Computed values

| formula | space group | system | functional | remark | result |
|---|---|---|---|---|---|
| Mo | Im-3m | Al-Cl pair (Al on Mo's site and Cl on Mo's site), 108-site supercell | RPBE on rescaled r²SCAN geometries | the same calculation in r2SCAN missed its lab check on indium's pairs in Cu and Ag; may not be converged with the k-mesh | E_bind for the most energetically favourable geometry found (positive if bound) 0.015 eV |
| AlN(10-10), with one NH2 on each top Al and one H on each top N | - | reaction N-H* + AlH3(NMe3) → N-AlH2(NMe3)* + H2 (first ligand exchange), 0.93 nm² cell | RPBE//r²SCAN+rVV10 | r2SCAN+rVV10 missed its lab check on barriers; a higher saddle may lie on the way; a lower path may exist; other bonds change too | reverse barrier from the adsorbed products 1.85 eV |
| reaction Rh(CH2CHCH2)(CO)2* → Rh(CH2CHCH2)(CO)* + CO* on Si-terminated MnP-type RhSi(011) (axes b < a < c) precovered with 20.2 Rh per nm² | - | supercell area of 1.58 nm² | RPBE//rev-vdW-DF2 | the surface itself rearranges; the top lies below the separated reactants or products | saddle-point energy with respect to the gaseous reactant -2.63 eV |
| SOCl2 on H-terminated Si(111), all top-layer Si dangling bonds capped by H | - | 0.87 intact molecules per nm² | HSE06-D3//r²SCAN+rVV10 | not checked against measurements; at best metastable, as a reacted form is lower in r2SCAN+rVV10 | Ead (negative values indicate attraction to the surface) -0.41 eV |
| Ru(CH3)Cp(CO)2 adsorbed on Ru(0001) precovered with 7.5 CO per nm² | - | supercell area of 1.59 nm² | rev-vdW-DF2 | this method missed its lab check on clean surfaces | adsorption energy, with more negative values meaning stronger binding -2.54 eV |
| α-aluminum(III) oxide | - | Sn replacing Al, q = -1 | HSE06 (partly with r²SCAN force constants) + T-matrix | not checked against measurements; the defect's scattering is probably a little low; a charged defect's resonance can depend on the cell's size | lowest frequency of resonant phonon scattering, identified from phase shifts, sharp or broad 3.5 THz |
| (101)-oriented alpha-cristobalite SiO2 with 4.9 Q3 Si-OH surface sites per nm² | - | band of the antisymmetric N-C stretch of CH3 bonded to N (mixed with the rock of CH3 bonded to N; 2 modes per cell) at the reacting site after the step O-SiMe3* + SiH(NMe2)3 → O-SiH(NMe2)2* + SiMe3(NMe2) (earlier: SiMe3(NMe2) binds at O-H and loses NMe2 as HNMe2), 1.6 nm² surface cell | DFT (PBEsol) | not checked against measurements; the product may have lower forms | per-cell infrared absorption intensity for light polarized normal to the surface 24 km/mol |
| C2H5(ads) → CH3(ads) + CH2(ads) on C54-TiSi2(131), Si/Ti-terminated, Miller indices referred to axes a < b < c | - | - | rev-vdW-DF2 | this method missed its lab check | energy barrier for the surface reaction from the adsorbed initial state 1.08 eV |
| beta-trisilicon tetranitride | - | pair made of Mg replacing Si and a Si-on-N antisite defect, charge 0, spin 1/2, on the N site with 3 Si at a mean 1.73 Å, about Cs symmetry, nucleus: Si with 3 N at 1.75 to 1.76 Å, with the most spin | PBEsol on HSE06 geometries | - | spin-up minus spin-down electron count in the atom's Voronoi cell 0.257 electrons |
| MgZn7Se8 | F-43m | Y on Mg's site, an ordered alloy, in the growth that favours it most, with chemical potentials relative to the elements of -2.95 eV for Y and -1.24 eV for Mg | r²SCAN with HSE06 band edges + a hydrogenic model with r²SCAN's band mass | not checked against measurements | ΔEf(q = 0) with the Fermi energy at the VBM 2.17 eV |
| zincite (zinc monoxide) | - | pair made of Ag replacing Zn and Al replacing Zn, charge +1, spin 1/2, about C1 symmetry, nucleus: Zn with 4 O at 1.96 to 1.98 Å, 3.15 Å from the atom with the most spin | PBEsol on HSE06 geometries | the sign means little, as η is near 1 | eQV_zz/h (⁶⁷Zn) -3.98 MHz |
| Ge(100)-2×1 saturated with one SH and one H per dimer (SH groups aligned on one side of the row) | - | band of the Ge-S stretch of SH bonded to Ge and Hf (one mode per cell) at the reacting site after the step S-H* + HfCl4 → S-HfCl3* + HCl, 1.3 nm² surface cell | r²SCAN+rVV10 | not checked against measurements; the product may have lower forms | per-cell infrared absorption intensity for light polarized normal to the surface 1.1 km/mol |
| orthorhombic dinickel silicide (Ni2Si) | Pnma, #62 | S_i migration | PBEsol on rescaled r²SCAN geometries | not checked against measurements; the small cell strains the interstitial, raising its energy; the small cell strains the saddle, raising its energy; an unconverged hop may be higher | diffusion barrier along [010] without ZPE correction 0.17 eV; migration energy Em along [010] including r2SCAN ZPE 0.16 eV |
| Rh(CH2CHCH2)(CO)2(ads) → Rh(CH2CHCH)(CO)2(ads) + H(ads) on Rh(211) at a NH precoverage of 7.5 nm⁻² | - | supercell area of 1.07 nm² | RPBE//rev-vdW-DF2 | the layer rearranges into a higher form than its reference, and a lower one may exist | energy barrier for the surface reaction from the adsorbed initial state 1.20 eV; saddle-point energy with respect to the gaseous reactant 1.19 eV |
| substitutional F at the O site in amorphous HfO2 between two Ru(0001) electrodes | - | within the amorphous HfO2 layer, d = 4.0 Å from the electrode's outermost plane, interface 1, 3 Hf neighbours, 10.5×10¹³ cm^-2 | LAK | one site in one model; the defect moves or rebonds away from this site; far spins add noise; not checked against measurements | formation energy with the electron reservoir at the electrode Fermi level and F2 and O2 molecules as the atomic reservoirs -0.61 eV |
| InGaZnO4 (amorphous, quench rate = 3 K/ps) | - | O atom (neighbours Ga at 1.87 Å (which has 3 O), Ga at 1.94 Å (3 O), Zn at 2.21 Å (4 O), In at 2.34 Å (5 O); 2.79 Å from the defect) at an O vacancy holding one H (charge 0; as H on metal; the missing O was bonded to 1 In and 2 Ga; nearest metals Ga at 1.8 Å, Ga at 2.2 Å, In at 2.4 Å, In at 3.2 Å and In at 3.7 Å) | r2SCAN meta-GGA | a learned potential made the glass; it may ionize in a larger cell; this form is never the stable one in HSE06 | integrated s spin density within the atom's PAW sphere 0.007 electrons; np↑ − np↓ within the atomic PAW sphere 0.039 electrons |
| reaction Al(CH3CH(CH2)CH3)2Cl* → Al(CH3CH(CH2)CH3)2* + Cl* on Al/Cu-terminated θ-CuAl2(101) | - | - | r²SCAN+rVV10//rev-vdW-DF2 | the same calculation in rev-vdW-DF2 missed its lab check | energy barrier for the surface reaction from the adsorbed initial state 0.04 eV; saddle-point energy with respect to the gaseous reactant -1.70 eV |
| scission by HF(aq) with H3PO4(aq) of the Si–N bond in the Si(NHSiH3)(NH2)2-NH2 cluster model of SiN_x | - | 1 M pre-complexed etchant, +3 explicit H2O, associative route | B3LYP-D4/C-PCM | this method missed its lab check; ωB97M-V's Si-N barriers are far below those from measured etch rates | Gibbs free energy increase at 25 °C between the two points that define the ωB97M-V barrier 83.2 kJ mol⁻¹ |
| initially adsorbate-free Cu(110) slab with Cl added at an areal density of 8.4 nm⁻² | - | recoil ejection of Cl from the surface, Cl bonded to 3 Cu atoms of the slab and 0.41 Å lower than the highest atom, initial velocity along the outward normal, 0.72 nm² supercell, T = 0 K | RPBE on r²SCAN geometries | the same calculation in r2SCAN missed its lab check on differences between elements' cohesive energies | energy to remove a neutral Cl atom to infinity without relaxation 2.49 eV |
| amorphous Ga-Zn oxide (Ga:Zn = 2:1) | - | O atom (bonded to 2 Ga and 1 Zn at 1.82 to 2.05 Å) (the lower in coupling of 2 such), defect-free, quenched sample 4 | r2SCAN meta-GGA | such values missed their lab check; a learned potential made the glass | ¹⁷O quadrupole coupling constant (C_Q) 4.91 MHz; quadrupole asymmetry parameter η 0.65 |
| isolated h-BN monolayer | - | one impact of a neutral 5 eV Cl atom, at normal incidence, trajectory 0.71 Å from an outermost B and 0.73 Å from an outermost N, 0 K substrate, depths referenced to the uppermost host atom, positive downward, negative above it | r²SCAN molecular dynamics | one trajectory, not a mean | instantaneous depth of the bombarding particle 1.3 fs into the trajectory -3.43 Å; instantaneous depth of the bombarding particle 13 fs into the trajectory -2.80 Å; instantaneous depth of the bombarding particle 24.7 fs into the trajectory -2.17 Å; instantaneous depth of the bombarding particle 40.2 fs into the trajectory -1.54 Å; instantaneous depth of the bombarding particle 82.1 fs into the trajectory -1.73 Å; instantaneous depth of the bombarding particle 124 fs into the trajectory -2.27 Å |
| aqueous oxidation of the Si-Si bond of SiF3-SiH2PH2 (a cluster model of phosphorus-doped silicon) by H2O2 | - | 3 more waters included explicitly, 1 mol dm⁻³ etchant, oxidation proceeds stepwise | B3LYP-D4/C-PCM | this method missed its lab check | Gibbs free energy increase at 25 °C between the two points that define the ωB97M-V barrier 41.4 kJ mol⁻¹ |
| dimer-reconstructed Si0.5Ge0.5(100) bearing OH on Si and H on Ge in all dimers, in an alternating left-right pattern along the row | - | Zn atom (in C2H5Zn; bonded to C, and to O of the surface) of the adsorbed product of the step O-H* + ZnEt2 → O-ZnEt* + C2H6, adsorbate coverage of 0.82 per nm² | PBEsol ΔSCF on r²SCAN+rVV10 geometries | not checked against measurements; one random arrangement of the alloy; the product may have lower forms | core-level Zn 2p3/2 binding-energy shift relative to Zn bonded to 2 C in gaseous ZnEt2 -0.95 eV |
| HfSSe (Se-Hf-S from the bottom) on SnS2 bilayer with the top layer displaced halfway from the AbC AcB toward the AbC BaC stacking | - | site order bottom to top, uppercase = anion, coherently strained layers | HSE06-D3(BJ) on r²SCAN+rVV10 geometries | not checked against measurements | electrostatic potential jump from the vacuum below to the vacuum above 38.7 mV |
| the second intermediate in the aqueous oxidation of the Zn-Te bond of Zn(OH)(H2O)2-TeH (a cluster model of ZnTe) by Br2 | - | 3 further explicit waters, etchant at 1 mol/L, multistep oxidation; at this point: with the bond whole and no new group other than water on the metal after the oxidant has split | B3LYP-D4/C-PCM | - | Zn–Te distance to the leaving group 2.702 Å |
| vitreous ZrSiO4 | - | one H2 molecule, deepest energy well in a single cell, centered 2.55 Å from the closest atom of the undisturbed matrix, with a closest contact of 2.43 Å between H and O | r²SCAN+rVV10 | not checked against measurements; a learned potential made the glass | dissolution energy (referenced to the free gas, negative if favorable) -0.09 eV; zero-point vibrational energy (ZPVE) correction to the solution energy 0.10 eV |
| amorphous In-Zn oxide (In:Zn = 5:1) | - | H atom (of a hydroxyl; nearest O at 0.992 and 1.75 Å; its O has Zn at 2.04 Å (which has 5 O), In at 2.23 Å (5 O), In at 2.36 Å (6 O)) at interstitial H (charge +1; as a hydroxyl; nearest metals Zn at 2.4 Å, In at 2.6 Å, Zn at 2.7 Å, In at 2.7 Å and In at 2.8 Å) | LAK on r²SCAN geometries | such values missed their lab check, which had only other elements; a learned potential made the glass | ²H NMR quadrupolar coupling parameter C_Q 0.209 MHz; quadrupole asymmetry parameter η 0.04 |
| individual gold atom adsorbed on the (111) surface of iridium under an equibiaxial compressive strain of 3% | - | - | transition-state theory on RPBE with r²SCAN+rVV10's prefactor | not checked against measurements | site-to-site jump frequency per path along the easiest direction at 25 °C 1.3e+10 s⁻¹; site-to-site jump frequency per path along the easiest direction at 100 °C 3.1e+10 s⁻¹ |
| transition state of the gas-phase ligand exchange Ta((CH3)3CN)(N(CH3)2)3 + SiH2Cl2 → TaH((CH3)3CN)(N(CH3)2)2 + SiHCl2N(CH3)2 | - | singlet reaction channel | ωB97X-D3(BJ) | - | r(Si–N) for the bond being formed 2.55 Å; Mayer bond order (MBO) of the Si–N bond being formed 0.22 |
| OH-covered monoclinic HfO2(-111) (2.3 terminal OH nm⁻², 2.3 bridging OH nm⁻²) | - | band of the skeletal bend at Si bonded to C, two Cl and two O (one mode per cell) at the reacting site after the step O-H* + Si(nPr)Cl3 → O-Si(nPr)Cl2* + HCl, 1.3 nm² surface cell | r²SCAN+rVV10 | not checked against measurements; the product may have lower forms | per-cell infrared absorption intensity for light polarized normal to the surface 0.0 km/mol |
| the reaction CH2CCH* → CH2C* + CH* on Pt(111) | - | - | harmonic transition-state theory on r²SCAN+rVV10//rev-vdW-DF2 | the same calculation in rev-vdW-DF2 missed its lab check on barriers; the barrier may be far too high, as the top wasn't joined to the reactant; no saddle, as the path falls straight to the products | decadic logarithm of the forward rate coefficient in s⁻¹ at 200 °C 2.6; decadic logarithm of the forward rate coefficient in s⁻¹ at 300 °C 4.4; decadic logarithm of the forward rate coefficient in s⁻¹ at 400 °C 5.7; base-10 logarithm of the per-site reverse rate constant in s⁻¹ at 300 °C and unit coverages -2.7 |
| A-lanthanum sesquioxide | - | pair made of Zr replacing La and a native O interstitial, global-minimum configuration found for each charge state | HSE06 hybrid DFT | the supercell may bias an open shell's anisotropy; not checked against measurements | linear strain dependence of the formation energy under in-plane biaxial tension on (001), defect charge +2, Fermi level pinned at the valence band edge 40 meV/%; minimum ∂E_form/∂ε over orientations, uniaxial tension along [100] with lateral relaxation, charge state +2, Fermi level at Ev -37 meV/%; formation energy change per unit tensile strain under [100] uniaxial stress, highest value over orientations, q = +2, EF at the valence band maximum 61 meV/% |